With PBEsol ΔSCF on r²SCAN+rVV10 geometries, we obtain for a surface Co atom (bonded to 7 Si, and to Hf of the adsorbate; 0.6 Å below the adsorbate-free surface's top heavy atom; one of 3 alike) beside intact adsorbed Hf(NMe2)4 on CoSi2(111) without adsorbates, its outer trilayer consisting of one Co plane between two Si planes (surface coverage 0.91 nm⁻²) (remark: its lab check passed, but had no case like this) a Co 2p3/2 chemical shift referenced to the substrate's own Co 2p3/2 line of -0.16 eV. Calculations on a surface Co atom (bonded to 9 Co, and to S of the adsorbate; 0.1 Å above the adsorbate-free surface's top heavy atom) beside reacted H2S (split into S (on Co) and 2 × H (on Co)) on clean Co(0001) surface (surface coverage 1.19 nm⁻²) with PBEsol ΔSCF on r²SCAN+rVV10 geometries (remark: other products may be lower; about the mean of a spin-split line) yield a Co 2p3/2 chemical shift referenced to the substrate's own Co 2p3/2 line of -0.05 eV.